Calculated properties

## silicon oxycarbide (amorphous, 9 at% C, 0 at% H, model formula Si₄₂C₁₀O₆₄), reaction Si-O + NH3 → Si-NH2 + H-O of one molecule with one Si-O bond, in the reactant complex for cleavage of one typical Si–O bond (length 1.61 Å, Si–O–Si angle 129°, Si center bound to 4 O, departing O to 2 Si)
r²SCAN+rVV10 results
remark: the glass is a bond-switching model
distance of the departing oxygen atom from the attacked silicon atom: 1.62 Å
distance of the molecule's nitrogen atom from the attacked silicon atom: 6.28 Å
N(molecule)–H(transferred) distance: 1.02 Å
distance between the leaving O and the transferred H: 5.62 Å